Compound; Symmetry; Case; Method; Remark; Result
Hf2TiTe6; C2/m; biaxially strained by +2% in the (100) plane; SOGGA; -; average DOS within approximately ±0.2 eV of the Fermi level 0.354 states/eV per atom
Gd2Rh3Al; R-3m; -; rVV10+U; -; "average DOS within approximately ±0.2 eV of the Fermi level 0.470 states/eV per atom; spin polarization around the Fermi energy 12.69 %; maximum site-projected spin moment 7.138 Bohr magnetons"
URhSb; F-43m; -; HSE06 hybrid DFT; -; "average DOS within approximately ±0.2 eV of the Fermi level 1.292 states/eV per atom; spin polarization around the Fermi energy 94.57 %; maximum site-projected spin moment 2.058 Bohr magnetons"
NiAg6; R-3m; -; vdW-DF-C09; -; average DOS within approximately ±0.2 eV of the Fermi level 0.384 states/eV per atom
TaS2; R-3m; -; SCAN+rVV10; -; average DOS within approximately ±0.2 eV of the Fermi level 0.504 states/eV per atom
Mn2Ni4PtPd; Pmmm; -; HSE06 hybrid DFT; doubtful: it relaxed to a cell whose proportions differ from the given one's by over 8%; "average DOS within approximately ±0.2 eV of the Fermi level 0.306 states/eV per atom; spin polarization around the Fermi energy -13.27 %; maximum site-projected spin moment 4.237 Bohr magnetons"
Ta6SiC2; P-6; -; DFT-LDA; -; average DOS within approximately ±0.2 eV of the Fermi level 0.672 states/eV per atom
MoSi4C5; R3m; -; EV93; -; average DOS within approximately ±0.2 eV of the Fermi level 0.136 states/eV per atom
Mo3Co3Cu; R3m; 8 GPa; N12; -; "average DOS within approximately ±0.2 eV of the Fermi level 1.108 states/eV per atom; spin polarization around the Fermi energy -2.83 %; maximum site-projected spin moment 0.638 Bohr magnetons"
RuCoIr6; P4/mmm; 5 GPa; DFT (PBEsol); -; average DOS within approximately ±0.2 eV of the Fermi level 1.096 states/eV per atom
TiAl2; Cmmm; -; r2SCAN meta-GGA; -; average DOS within approximately ±0.2 eV of the Fermi level 0.404 states/eV per atom
C15 PuNi2; Fd-3m; -; r2SCAN meta-GGA; -; "average DOS within approximately ±0.2 eV of the Fermi level 1.409 states/eV per atom; spin polarization around the Fermi energy 67.62 %; maximum site-projected spin moment 4.886 Bohr magnetons"
Nb2SC MAX phase; -; -; rVV10; -; average DOS within approximately ±0.2 eV of the Fermi level 0.451 states/eV per atom
Ti6CSe2; C2/m; biaxially strained by -2.4% in the (001) plane; DFT (PBEsol); -; "average DOS within approximately ±0.2 eV of the Fermi level 0.643 states/eV per atom; strain energy Es 13.34 meV per atom; mean in-plane stress σ∥ (positive = tensile) -6.391 GPa"
La2Zn5Al3; P-4m2; 3 GPa; HISS+SOC; doubtful; average DOS within approximately ±0.2 eV of the Fermi level 0.298 states/eV per atom
WAl8; I4/mmm; biaxially strained by -1% in the (001) plane; r2SCAN meta-GGA; -; "average DOS within approximately ±0.2 eV of the Fermi level 0.466 states/eV per atom; strain energy Es 1.965 meV per atom; mean in-plane stress σ∥ (positive = tensile) -1.994 GPa"
W3Si2; P4/mbm; +1% biaxial strain in the (001) plane; r2SCAN+SOC; -; "average DOS within approximately ±0.2 eV of the Fermi level 0.478 states/eV per atom; strain energy Es 3.026 meV per atom; mean in-plane stress σ∥ (positive = tensile) 3.246 GPa"
Mg4PdPt2; R-3m; -; MS2; -; average DOS within approximately ±0.2 eV of the Fermi level 0.320 states/eV per atom
NbAg2; P6/mmm; in the NbCu2 lattice; HSE06 hybrid DFT; -; "average DOS within approximately ±0.2 eV of the Fermi level 0.176 states/eV per atom; avg. Fermi velocity vF 8.330 10⁵ m/s; Hill shear modulus 152.4 GPa; aggregate Young's modulus Y (VRH) 406.4 GPa; stiffness matrix element C11 689.3 GPa; stiffness matrix element C12 330.3 GPa"
δ-Al3Ni2; P-3m1; -; HSE06 hybrid DFT; -; average DOS within approximately ±0.2 eV of the Fermi level 0.207 states/eV per atom
TaV2; Cmmm; [100] axis strained uniaxially by +1.6%; r2SCAN meta-GGA; -; "average DOS within approximately ±0.2 eV of the Fermi level 1.542 states/eV per atom; strain energy Es 1.553 meV per atom; uniaxial stress σ (positive in tension) 1.863 GPa"
In2SnAs; P63/mmc; -; WC; -; average DOS within approximately ±0.2 eV of the Fermi level 0.430 states/eV per atom
Ti5WRu4; P4/mmm; 2 GPa; WC; -; average DOS within approximately ±0.2 eV of the Fermi level 0.465 states/eV per atom
Cu2CdPbS3Te; Cm; -; r2SCAN meta-GGA; -; "average DOS within approximately ±0.2 eV of the Fermi level 0.252 states/eV per atom; Hill shear modulus 18.89 GPa; aggregate Young's modulus Y (VRH) 51.19 GPa; isotropic Poisson ratio (VRH) 0.355; polycrystalline longitudinal elastic wave velocity vl 3.814 km s⁻¹; polycrystalline shear wave velocity 1.810 km s⁻¹"
SrPtGa2Ge; I4mm; 10 GPa; r2SCAN meta-GGA; -; average DOS within approximately ±0.2 eV of the Fermi level 0.336 states/eV per atom
SrMg2Hg6; Immm; +1.2% biaxial strain in the (001) plane; optB88-vdW; -; average DOS within approximately ±0.2 eV of the Fermi level 0.333 states/eV per atom
Pd5CuCd4; P4/mmm; +3% uniaxial strain along [110]; r2SCAN meta-GGA; -; "average DOS within approximately ±0.2 eV of the Fermi level 0.291 states/eV per atom; strain energy Es 4.959 meV per atom; uniaxial stress σ (positive in tension) 3.376 GPa"
CrFe2Si3; Cmmm; -; vdW-DF2; -; "average DOS within approximately ±0.2 eV of the Fermi level 0.527 states/eV per atom; spin polarization around the Fermi energy -12.53 %; maximum site-projected spin moment 1.607 Bohr magnetons"
Y4Hf3; I4/mmm; -; r2SCAN meta-GGA; -; "average DOS within approximately ±0.2 eV of the Fermi level 1.463 states/eV per atom; Hill shear modulus 24.47 GPa; aggregate Young's modulus Y (VRH) 63.89 GPa; stiffness matrix element C11 110.1 GPa; stiffness matrix element C12 16.02 GPa; stiffness matrix element C13 42.72 GPa"
Cd2HgSSe2; P-3m1; -; mTASK; -; average DOS within approximately ±0.2 eV of the Fermi level 0.214 states/eV per atom
CoGeNi2Si4; Pmm2; -; DFT (PBEsol); doubtful: the average over energy may be far from the value at the Fermi level itself, and can even change the other way; average DOS within approximately ±0.2 eV of the Fermi level 0.434 states/eV per atom
TiCoPtAl; F-43m; [001] axis strained uniaxially by +2.4%; DFT-LDA; -; "average DOS within approximately ±0.2 eV of the Fermi level 0.930 states/eV per atom; avg. Fermi velocity vF 2.474 10⁵ m/s; spin polarization around the Fermi energy -8.48 %; maximum site-projected spin moment 0.723 Bohr magnetons"